Simulation summary

Task: estimate the GFN1-xTB (tight binding) result for trigonal Si3Ge2Sn [P3m1].
Answer: elastic constant C44 25.49 GPa, Poisson's ratio (Hill) 0.315 and theoretical Vickers hardness (Hv, empirical model) 4.569 GPa

Task: estimate the DFT-PBEsol result for a (0001) slab of 4H-germanium (H-passivated thin film, t = 13.1 Å).
Answer: theoretical electronic band gap 0.20 eV

Task: estimate the PET-OMAD-S (machine-learned potential) result for a neutral Pb vacancy in PbSnZnSe3 [P3m1] (24-atom cell, from the pure elements) (remark: doubtful: it includes the strain energy of another functional's geometry).
Answer: defect formation enthalpy ΔHf 1.05 eV

Task: estimate the DFT-PBEsol result for cubic Cs3CoF6 [Fm-3m] (remark: not the ground state).
Answer: theoretical electronic band gap 0.00 eV

Q: What does DFT-PBE give for S substituting for As in In2PAs [C222] (under +1% of biaxial strain in the (110) plane ({100} on the underlying cubic axes), 1 in 8)?
A: The a-axis length is 6.008 Å, the unit-cell parameter b is 6.137 Å, the unit cell dimension c is 6.131 Å, the average bond length at the dopant site (4 nearest neighbors) is 2.693 Å and the change in average atomic volume is 0.139 %.

Q: What does DFT (LDA) give for a (010) film of InPb (around 10 Å thick, {110} surface in the parent cubic setting, substitutional Tl on the outermost In sites)?
A: The electronic DOS in a window of about ±0.2 eV centered on the Fermi energy is 0.502 states/eV per atom.

Q: What does PBE+D3(BJ) give for a (110) slab of cubic rubidium bromide [Pm-3m] (16.8 Å thick) (remark: doubtful: it includes the strain energy of another functional's geometry)?
A: The surface energy γ is 0.28 J m⁻².

Q: What does RPBE give for monoclinic Hf2TiVO8 [P2/m]?
A: The maximum local spin moment is 0.993 μB.

Task: estimate the DFT-PBE result for O at the N position (site 2 of 4) in monoclinic ordered MgGe0.5Si0.5N2 [Pc] (sublattice concentration 1/16).
Answer: substitution energy -0.52 eV

Q: What does DFT-PBE give for orthorhombic aluminum niobate [Cmc2_1]?
A: The V/N is 12.3 A^3/atom.

Task: estimate the PBE+D3(BJ) result for a sheet of trigonal hafnium ditelluride [P-3m1] (1 layer thick).
Answer: enthalpy of formation -0.68 eV per atom

Q: What does DFT-r2SCAN give for monoclinic ordered Ta0.75Nb0.25P [C2]?
A: The crystal density is 9.982 g/cm^3, the average nearest-neighbor distance is 2.529 Å, the a-axis length is 4.705 Å, the unit-cell parameter b is 11.41 Å, the unit cell dimension c is 4.706 Å and the conventional unit cell angle β is 90.08 degrees.